{"compound": "Ni₃In", "space_group": "No. 221", "system": "Sn dopant on an In site (Sn(In)), site fraction 1/8", "method": "DFT (r2SCAN)", "average DOS within approximately ±0.4 eV of the Fermi level [states/eV per atom]": 0.758, "DOS spin polarization near EF [%]": -47.47, "total magnetic moment per cell [Bohr magnetons]": 6.329, "maximum atom-resolved spin moment [Bohr magnetons]": 0.319}
{"compound": "SrSnS₂", "space_group": "No. 11", "system": "(110) face, thickness t = 8.8 Å", "method": "vdW-DF2", "IP [eV]": 4.08}